Simulation summary

[r2SCAN] Y₄RhZn₃ (P4/mmm): Y 4d projected DOS at the Fermi level (states/eV per Y atom) = 0.97, Rh 4d projected DOS at the Fermi level (states/eV per Rh atom) = 0.43, Zn 3d projected DOS at the Fermi level (states/eV per Zn atom) = 0.019
[r2SCAN] Y₂RhPtIn₄ (Amm2): Y 4d projected DOS at the Fermi level (states/eV per Y atom) = 0.77, Rh 4d projected DOS at the Fermi level (states/eV per Rh atom) = 0.38, Pt 5d projected DOS at the Fermi level (states/eV per Pt atom) = 0.18, In 5s projected DOS at the Fermi level (states/eV per In atom) = 0.043, In 5p projected DOS at the Fermi level (states/eV per In atom) = 0.40
[r2SCAN] Sc₅Ni₄Al (P4/mmm): Sc 3d projected DOS at the Fermi level (states/eV per Sc atom) = 0.55, Ni 3d projected DOS at the Fermi level (states/eV per Ni atom) = 0.48, Al 3p projected DOS at the Fermi level (states/eV per Al atom) = 0.27
[r2SCAN] ZrTi₂Fe₄As₄ (Pm): Zr 4d projected DOS at the Fermi level (states/eV per Zr atom) = 0.42, Ti 3d projected DOS at the Fermi level (states/eV per Ti atom) = 0.66, Fe 3d projected DOS at the Fermi level (states/eV per Fe atom) = 0.51, As 4s projected DOS at the Fermi level (states/eV per As atom) = 0.008, As 4p projected DOS at the Fermi level (states/eV per As atom) = 0.090
[r2SCAN] C14 ZrFe₂ (P6₃/mmc): Zr 4d projected DOS at the Fermi level (states/eV per Zr atom) = 0.55, Fe 3d projected DOS at the Fermi level (states/eV per Fe atom) = 0.41
[r2SCAN] Sc4IrBi2 (I4/mcm): Sc 3d projected DOS at the Fermi level (states/eV per Sc atom) = 0.36, Ir 5d projected DOS at the Fermi level (states/eV per Ir atom) = 0.054, Bi 6s projected DOS at the Fermi level (states/eV per Bi atom) = 0.003, Bi 6p projected DOS at the Fermi level (states/eV per Bi atom) = 0.20
[r2SCAN] CaPd₂SiAs (I4mm): Ca 3d projected DOS at the Fermi level (states/eV per Ca atom) = 0.29, Pd 4d projected DOS at the Fermi level (states/eV per Pd atom) = 0.37, Si 3p projected DOS at the Fermi level (states/eV per Si atom) = 0.47, As 4s projected DOS at the Fermi level (states/eV per As atom) = 0.046, As 4p projected DOS at the Fermi level (states/eV per As atom) = 0.32
[r2SCAN] Ba₄Bi₃MnO₁₂ (Im3̄m): Ba 5d projected DOS at the Fermi level (states/eV per Ba atom) = 0.001, Bi 6s projected DOS at the Fermi level (states/eV per Bi atom) = 0.074, Bi 6p projected DOS at the Fermi level (states/eV per Bi atom) = 0.018, Mn 3d projected DOS at the Fermi level (states/eV per Mn atom) = 0.061, O 2p projected DOS at the Fermi level (states/eV per O atom) = 0.044
[r2SCAN] ScV₂Al₄ (I4/mmm): Sc 3d projected DOS at the Fermi level (states/eV per Sc atom) = 0.74, V 3d projected DOS at the Fermi level (states/eV per V atom) = 0.51, Al 3p projected DOS at the Fermi level (states/eV per Al atom) = 0.14
[r2SCAN] Ba₂Zn₃In₂ (C2/m): Ba 5d projected DOS at the Fermi level (states/eV per Ba atom) = 1.07, Zn 3d projected DOS at the Fermi level (states/eV per Zn atom) = 0.009, In 5s projected DOS at the Fermi level (states/eV per In atom) = 0.051, In 5p projected DOS at the Fermi level (states/eV per In atom) = 0.70
[r2SCAN] Y₃Pd₂Ge₃ (Cmcm): Y 4d projected DOS at the Fermi level (states/eV per Y atom) = 0.36, Pd 4d projected DOS at the Fermi level (states/eV per Pd atom) = 0.15, Ge 4s projected DOS at the Fermi level (states/eV per Ge atom) = 0.012, Ge 4p projected DOS at the Fermi level (states/eV per Ge atom) = 0.21
[r2SCAN] Zr₃Cu₄Sn₄ (Immm): Zr 4d projected DOS at the Fermi level (states/eV per Zr atom) = 1.31, Cu 3d projected DOS at the Fermi level (states/eV per Cu atom) = 0.084, Sn 5s projected DOS at the Fermi level (states/eV per Sn atom) = 0.016, Sn 5p projected DOS at the Fermi level (states/eV per Sn atom) = 0.13
[r2SCAN] TiCoPd (C2/m): Ti 3d projected DOS at the Fermi level (states/eV per Ti atom) = 0.92, Co 3d projected DOS at the Fermi level (states/eV per Co atom) = 0.44, Pd 4d projected DOS at the Fermi level (states/eV per Pd atom) = 0.22
[r2SCAN] Pd₄Pt₃Au (C2/m): Pd 4d projected DOS at the Fermi level (states/eV per Pd atom) = 1.36, Pt 5d projected DOS at the Fermi level (states/eV per Pt atom) = 1.59, Au 5d projected DOS at the Fermi level (states/eV per Au atom) = 0.36
[r2SCAN] Y₂Rh₃Ge₅ (Ibam): Y 4d projected DOS at the Fermi level (states/eV per Y atom) = 0.50, Rh 4d projected DOS at the Fermi level (states/eV per Rh atom) = 0.57, Ge 4s projected DOS at the Fermi level (states/eV per Ge atom) = 0.044, Ge 4p projected DOS at the Fermi level (states/eV per Ge atom) = 0.29
[r2SCAN] Ca₂Mn₇P₄ (Pmn2₁): Ca 3d projected DOS at the Fermi level (states/eV per Ca atom) = 0.44, Mn 3d projected DOS at the Fermi level (states/eV per Mn atom) = 0.89, P 3p projected DOS at the Fermi level (states/eV per P atom) = 0.11
[r2SCAN] SrY₂Rh₉ (R3̄m): Sr 4d projected DOS at the Fermi level (states/eV per Sr atom) = 0.27, Y 4d projected DOS at the Fermi level (states/eV per Y atom) = 0.22, Rh 4d projected DOS at the Fermi level (states/eV per Rh atom) = 1.11
[r2SCAN] Ca₆Ir₇Al₁₆ (Fm3̄m): Ca 3d projected DOS at the Fermi level (states/eV per Ca atom) = 0.31, Ir 5d projected DOS at the Fermi level (states/eV per Ir atom) = 0.22, Al 3p projected DOS at the Fermi level (states/eV per Al atom) = 0.21
[r2SCAN] PdAuGe2 (P21/m): Pd 4d projected DOS at the Fermi level (states/eV per Pd atom) = 0.17, Au 5d projected DOS at the Fermi level (states/eV per Au atom) = 0.094, Ge 4s projected DOS at the Fermi level (states/eV per Ge atom) = 0.071, Ge 4p projected DOS at the Fermi level (states/eV per Ge atom) = 0.31
[r2SCAN+rVV10] Ba₃La₃YTe₈ (R3̄m): Ba 5d projected DOS at the Fermi level (states/eV per Ba atom) = 0.47, La 5d projected DOS at the Fermi level (states/eV per La atom) = 0.88, La 4f projected DOS at the Fermi level (states/eV per La atom) = 0.11, Y 4d projected DOS at the Fermi level (states/eV per Y atom) = 0.33, Te 5s projected DOS at the Fermi level (states/eV per Te atom) = 0.002, Te 5p projected DOS at the Fermi level (states/eV per Te atom) = 0.043
[r2SCAN] PtCu₂Au (Pmmm): Pt 5d projected DOS at the Fermi level (states/eV per Pt atom) = 0.31, Cu 3d projected DOS at the Fermi level (states/eV per Cu atom) = 0.15, Au 5d projected DOS at the Fermi level (states/eV per Au atom) = 0.056
[r2SCAN] MgPtAs (F4̄3m): Pt 5d projected DOS at the Fermi level (states/eV per Pt atom) = 0.37, As 4s projected DOS at the Fermi level (states/eV per As atom) = 0.020, As 4p projected DOS at the Fermi level (states/eV per As atom) = 0.69
[r2SCAN] Sc4Ni2PtCu (R-3m): Sc 3d projected DOS at the Fermi level (states/eV per Sc atom) = 0.49, Ni 3d projected DOS at the Fermi level (states/eV per Ni atom) = 0.44, Pt 5d projected DOS at the Fermi level (states/eV per Pt atom) = 0.13, Cu 3d projected DOS at the Fermi level (states/eV per Cu atom) = 0.079
[r2SCAN] Cu₂VTe₃ (C2/m): Cu 3d projected DOS at the Fermi level (states/eV per Cu atom) = 0.14, V 3d projected DOS at the Fermi level (states/eV per V atom) = 0.45, Te 5s projected DOS at the Fermi level (states/eV per Te atom) = 0.007, Te 5p projected DOS at the Fermi level (states/eV per Te atom) = 0.31
[r2SCAN] ZrSbSe (Immm): Zr 4d projected DOS at the Fermi level (states/eV per Zr atom) = 0.28, Sb 5s projected DOS at the Fermi level (states/eV per Sb atom) = 0.005, Sb 5p projected DOS at the Fermi level (states/eV per Sb atom) = 0.15, Se 4p projected DOS at the Fermi level (states/eV per Se atom) = 0.070
[r2SCAN] CoPt₅P (P4/mmm): Co 3d projected DOS at the Fermi level (states/eV per Co atom) = 0.41, Pt 5d projected DOS at the Fermi level (states/eV per Pt atom) = 0.40, P 3p projected DOS at the Fermi level (states/eV per P atom) = 0.14
[r2SCAN] La₄RuGa (C2/c): La 5d projected DOS at the Fermi level (states/eV per La atom) = 0.62, La 4f projected DOS at the Fermi level (states/eV per La atom) = 0.061, Ru 4d projected DOS at the Fermi level (states/eV per Ru atom) = 0.30, Ga 4s projected DOS at the Fermi level (states/eV per Ga atom) = 0.022, Ga 4p projected DOS at the Fermi level (states/eV per Ga atom) = 0.35
[r2SCAN] SrMnTa₂N₄ (Cmcm): Sr 4d projected DOS at the Fermi level (states/eV per Sr atom) = 0.010, Mn 3d projected DOS at the Fermi level (states/eV per Mn atom) = 0.090, Ta 5d projected DOS at the Fermi level (states/eV per Ta atom) = 0.12, N 2p projected DOS at the Fermi level (states/eV per N atom) = 0.022
[r2SCAN] La₂ScPt₄Ge₃ (P4̄m2): La 5d projected DOS at the Fermi level (states/eV per La atom) = 1.07, La 4f projected DOS at the Fermi level (states/eV per La atom) = 0.12, Sc 3d projected DOS at the Fermi level (states/eV per Sc atom) = 1.16, Pt 5d projected DOS at the Fermi level (states/eV per Pt atom) = 0.43, Ge 4s projected DOS at the Fermi level (states/eV per Ge atom) = 0.043, Ge 4p projected DOS at the Fermi level (states/eV per Ge atom) = 0.54
[r2SCAN] NbNiRhGa (I4̄m2): Nb 4d projected DOS at the Fermi level (states/eV per Nb atom) = 0.16, Ni 3d projected DOS at the Fermi level (states/eV per Ni atom) = 0.18, Rh 4d projected DOS at the Fermi level (states/eV per Rh atom) = 0.14, Ga 4s projected DOS at the Fermi level (states/eV per Ga atom) = 0.002, Ga 4p projected DOS at the Fermi level (states/eV per Ga atom) = 0.11
[r2SCAN] Ce₃NiPt₂InSn₂ (Amm2): Sn 5s projected DOS at the Fermi level (states/eV per Sn atom) = 0.017, Sn 5p projected DOS at the Fermi level (states/eV per Sn atom) = 0.16
[r2SCAN] Sr₂PtAg (P4/mmm): Sr 4d projected DOS at the Fermi level (states/eV per Sr atom) = 0.64, Pt 5d projected DOS at the Fermi level (states/eV per Pt atom) = 0.10, Ag 4d projected DOS at the Fermi level (states/eV per Ag atom) = 0.020